transition-state theory on ωB97M-V//r²SCAN+rVV10 with a CCSD(T) cluster correction run on Si(001)-(2×1)-H surface with SB steps (unrebonded), reaction BCl3(g) + H* → BCl2* + HCl(g) (exchange with a surface group; the two bonds swap partners) at a surface Si atom at a step's edge, periodic surface cell, 4.73 nm² (remark: not checked against measurements) finished: lg(k/s⁻¹), adsorbed state → TS, at 800 °C = 1.9, lg(k/s⁻¹), adsorbed state → TS, at 1000 °C = 3.5
transition-state theory on HSE06-D3(BJ)//r²SCAN+rVV10 run on H/Ge(111) at a coverage of one H on every top-layer Ge atom, etch step (*Ge)3GeH + H2O(g) + H2O(g) → (*Ge)2GeH(OH) + *GeH + H2O(g) (H2O breaking the Ge-Ge back bond, with a second H2O as the proton's relay), supercell cross-section 1.25 nm² (remark: r2SCAN+rVV10 missed its lab check on barriers) finished: log₁₀[k(25 °C)/s⁻¹] for reaction from the adsorbed complex = -34.0, log₁₀[k(250 °C)/s⁻¹] for reaction from the adsorbed complex = -15.3, log₁₀[k(600 °C)/s⁻¹] for reaction from the adsorbed complex = -5.5
transition-state theory on HSE06-D3(BJ)//r²SCAN+rVV10 with a CCSD(T) cluster correction run on α-quartz SiO2(0001) with 9.7 geminal silanols per nm², etch step (*O)SiF3 + HCl(g) + H2O(g) → *OH + H2O(g) + SiClF3(g) (HCl breaking the last Si-O back bond, with H2O as the proton's relay; once the site has reacted with 1 HF), 1.44 nm² cell (remark: r2SCAN+rVV10 missed its lab check on barriers; a proton is already shared or passed in the adsorbed state; the products lie above the transition state) finished: log₁₀[k(25 °C)/s⁻¹] for reaction from the adsorbed complex = -12.4, log₁₀[k(250 °C)/s⁻¹] for reaction from the adsorbed complex = -2.2, log₁₀[k(600 °C)/s⁻¹] for reaction from the adsorbed complex = 3.1
transition-state theory on RPBE//r²SCAN+rVV10 run on monoclinic HfO2(-111) chlorinated to 2.3 terminal and 6.9 bridging Cl per square nanometre, etch step *HfCl2 + *O + HF(g) + H2O(g) → *HfCl2-F + *O-H + H2O(g) (HF splitting its H-F bond over HfCl2 and O, with H2O as the proton's relay), at a site where one Hf atom starts bonded to O at 1.98, O at 2.03, O at 2.06, O at 2.17, O at 2.31, Cl at 2.42, Cl at 2.73 Å, 1.31 nm² cell (remark: not checked against measurements; a barrierless path may exist; a higher saddle may lie on the way; includes the strain of a crowded layer; the products lie above the transition state) finished: log10 of the rate coefficient in s⁻¹ for crossing the activation barrier from the adsorbed state, 25 °C = -24.1
transition-state theory on r²SCAN+rVV10 run on otherwise clean 2×1-reconstructed Si(001) with the first atom's dimer partner replaced by one P atom, reaction H* + H* → H2(g) (recombinative desorption) at neighbouring atoms of two dimers in one row (Si-H and Si-H), periodic surface cell, 2.36 nm² (remark: this method missed its lab check on barriers; a bare dimer is flat rather than buckled in some state) finished: decadic logarithm of the kinetic constant for passing over the barrier, k in s⁻¹, at 400 °C = -2.5, decadic logarithm of the kinetic constant for passing over the barrier, k in s⁻¹, at 600 °C = 1.4, decadic logarithm of the kinetic constant for passing over the barrier, k in s⁻¹, at 800 °C = 3.8, decadic logarithm of the kinetic constant for passing over the barrier, k in s⁻¹, at 1000 °C = 5.4
transition-state theory on rev-vdW-DF2//r²SCAN+rVV10 run on clean Si(001)-(2×1) with a single substitutional As in the top layer, at the nearest equivalent site not directly bonded to the reaction site, reaction PH3(g) → PH2* + H* (dissociative adsorption) at the two atoms of one dimer (bare Si and bare Si), periodic surface cell, 2.36 nm² (remark: r2SCAN+rVV10 missed its lab check on barriers; the adsorbed state is at another site) finished: lg(k/s⁻¹), adsorbed state → TS, at 400 °C = 7.6, lg(k/s⁻¹), adsorbed state → TS, at 600 °C = 8.7, lg(k/s⁻¹), adsorbed state → TS, at 800 °C = 9.4, lg(k/s⁻¹), adsorbed state → TS, at 1000 °C = 9.9
transition-state theory on rev-vdW-DF2//r²SCAN+rVV10 run on clean Si(001)-2×1 with its outermost two layers replaced by Ge, reaction SiHCl3(g) → SiHCl2* + Cl* (dissociative adsorption; the two halves go to the two atoms of one dimer) at whichever two nearby dimer atoms give the lowest path (bare Ge and bare Ge), periodic surface cell, 2.36 nm² (remark: r2SCAN+rVV10 missed its lab check on barriers) finished: lg(k/s⁻¹), adsorbed state → TS, at 800 °C = 9.6, lg(k/s⁻¹), adsorbed state → TS, at 1000 °C = 9.9
transition-state theory on HSE06-D3(BJ)//r²SCAN+rVV10 with a ωB97M-V cluster correction run on H-terminated Si(001)-(2×1) apart from the reaction site, with one C atom in the nearest equivalent top-layer site not bonded to the reaction site, reaction SiH2Cl2(g) → SiH2Cl* + Cl* (dissociative adsorption) at the two atoms of one dimer (bare Si and bare Si), periodic surface cell, 2.36 nm² (remark: r2SCAN+rVV10 missed its lab check on barriers) finished: lg(k/s⁻¹), adsorbed state → TS, at 800 °C = 10.9, lg(k/s⁻¹), adsorbed state → TS, at 1000 °C = 11.0
transition-state theory on r²SCAN+rVV10 run on H-terminated Si(001)-(2×1) apart from the reaction site, with one subsurface Sb atom directly below the reaction site, reaction SiHCl3(g) → SiHCl2* + Cl* (dissociative adsorption) at the two atoms of one dimer (bare Si and bare Si), periodic surface cell, 2.36 nm² (remark: this method missed its lab check on barriers; a lower path may exist) finished: lg(k/s⁻¹), adsorbed state → TS, at 800 °C = 10.6, lg(k/s⁻¹), adsorbed state → TS, at 1000 °C = 10.9
transition-state theory on RPBE//r²SCAN+rVV10 run on Nb(110) with a terrace Cl density of 3.3 per nm², etch step *NbOCl2 + *Cl → NbOCl3(g) (the Nb is an adatom, and takes Cl from the terrace), 1.23 nm^2 surface supercell (remark: not checked against measurements; the products lie above the transition state; the saddle may be that of another motion) finished: log k (k in s⁻¹) for barrier crossing from the initial state at 25 °C = 2.3, log k (k in s⁻¹) for barrier crossing from the initial state at 250 °C = 6.8, log k (k in s⁻¹) for barrier crossing from the initial state at 600 °C = 9.2
transition-state theory on rev-vdW-DF2//r²SCAN+rVV10 run on β-Si3N4(0001) with 6.0 OH and 6.0 NH per nm², etch step (*N)SiF3 + HF(g) + HF(g) → *NH + HF(g) + SiF4(g) (HF breaking the last Si-N back bond, with a second HF as the proton's relay; once the site has reacted with 2 HF), 1.50 nm² cell (remark: r2SCAN+rVV10 missed its lab check on barriers; the surface is metastable, as it has a lower form) finished: log₁₀[k(25 °C)/s⁻¹] for reaction from the adsorbed complex = -11.2, log₁₀[k(250 °C)/s⁻¹] for reaction from the adsorbed complex = -1.4, log₁₀[k(600 °C)/s⁻¹] for reaction from the adsorbed complex = 3.8
transition-state theory on r²SCAN+rVV10 run on hydroxylated α-Al2O3(0001) surface (15.3 bridging OH nm⁻²), reaction O-H* + HfI4 → O-HfI3* + HI (first ligand exchange), periodic surface cell, 1.37 nm² (remark: this method missed its lab check on barriers; a lower path may exist; a more strongly bound state lies off this path) finished: lg(k/s⁻¹), adsorbed state → TS, at 100 °C = 0.6, lg(k/s⁻¹), adsorbed state → TS, at 200 °C = 3.3, lg(k/s⁻¹), adsorbed state → TS, at 300 °C = 5.1, lg(k/s⁻¹), adsorbed state → TS, at 400 °C = 6.4
transition-state theory on r²SCAN+rVV10 run on unpassivated Cu(111) surface, reaction MoCl4* → MoCl3* + Cl* (further dissociation; following MoCl5 → MoCl4* + Cl*; the grafted Mo is bonded to three Cu of the surface), periodic surface cell, 0.88 nm² (remark: not checked against measurements; a lower path may exist; the saddle may be that of another motion) finished: decadic logarithm of the kinetic constant for passing over the barrier, k in s⁻¹, at 100 °C = 5.8, decadic logarithm of the kinetic constant for passing over the barrier, k in s⁻¹, at 200 °C = 7.3, decadic logarithm of the kinetic constant for passing over the barrier, k in s⁻¹, at 300 °C = 8.3, decadic logarithm of the kinetic constant for passing over the barrier, k in s⁻¹, at 400 °C = 9.0
transition-state theory on RPBE//r²SCAN+rVV10 run on GaN(10-10), with one OH on each top Ga and one H on each top N, etch step *Ga + *OH + HBr(g) → *Ga-Br + H2O(g) (HBr turning OH into H2O), 0.99 nm² cell (remark: not checked against measurements; a higher saddle may lie on the way; the saddle covers only a later part of the step) finished: log10 of the first-order rate constant (s⁻¹) for crossing the barrier from the path's starting structure at 25 °C = 5.6, log10 of the first-order rate constant (s⁻¹) for crossing the barrier from the path's starting structure at 250 °C = 8.7
transition-state theory on ωB97M-V//r²SCAN+rVV10 run on hydroxylated wurtzite ZnO(0001), with 5.6 bridging OH per nm², reaction O-H* + ZnEt2 → O-ZnEt* + C2H6 (first ligand exchange), 1.08 nm² cell (remark: r2SCAN+rVV10 missed its lab check on barriers; a barrierless path may exist; a higher saddle may lie on the way; the polar slab has an unscreened field) finished: decadic logarithm of the kinetic constant in 1/s for an intermediate crossing the barrier at 100 °C = -3.8, decadic logarithm of the kinetic constant in 1/s for an intermediate crossing the barrier at 200 °C = -0.4, decadic logarithm of the kinetic constant in 1/s for an intermediate crossing the barrier at 300 °C = 1.8, decadic logarithm of the kinetic constant in 1/s for an intermediate crossing the barrier at 400 °C = 3.3
transition-state theory on RPBE//r²SCAN+rVV10 run on otherwise clean Si(001)-2×1 with one Ga atom at the nearest like top-layer site not bonded to the site, reaction Cl* + H* → HCl(g) (recombinative desorption) at neighbouring atoms of two dimers in one row (Si-Cl and Si-H), periodic surface cell, 2.36 nm² (remark: r2SCAN+rVV10 missed its lab check on barriers; the products lie above the transition state; the saddle may be that of another motion) finished: decadic logarithm of the kinetic constant for passing over the barrier, k in s⁻¹, at 400 °C = -0.9, decadic logarithm of the kinetic constant for passing over the barrier, k in s⁻¹, at 600 °C = 2.8, decadic logarithm of the kinetic constant for passing over the barrier, k in s⁻¹, at 800 °C = 5.0, decadic logarithm of the kinetic constant for passing over the barrier, k in s⁻¹, at 1000 °C = 6.6